At the r2SCAN's bands fitted to HSE06's (with spin-orbit coupling) level, BeGeN$_{2}$ (Pna2$_{1}$) shows an electronic band gap used (HSE06 hybrid functional, spin-orbit effects included) of 5.03 eV. According to r2SCAN+rVV10, MgGa$_{2}$GeSb$_{4}$ (I$\bar{4}$2m) has a ΔE$_{f}$ of -0.15 eV per atom. According to Meep, on r2SCAN, Ni5Te4 (I4/m) has a WGP extinction ratio at 365 nm of 17.1 dB and a TM transmittance of the wire-grid polarizer at 365 nm of 63 %. According to DFT (r2SCAN), NiAlSi (F$\bar{4}$3m) has a variation of reflectance R with polarisation at 800 nm of 0 points.